| formula | symmetry | system | theory | remark | result |
|---|---|---|---|---|---|
| praseodymium indate perovskite | - | Vac_O, 8d site (0.2, 0.56, 0.69) | r²SCAN with HSE06 band edges | further charges may be stable | emission bandwidth at 300 K for hole capture by a center of charge +1 0.57 eV |
| rhombohedral Sb2Te2S | R-3m | F_S | r²SCAN+rVV10 with HSE06 band edges | - | (+/0) charge transition level above the VBM 0.46 eV; (+/0) charge transition level below the CBM 0.00 eV |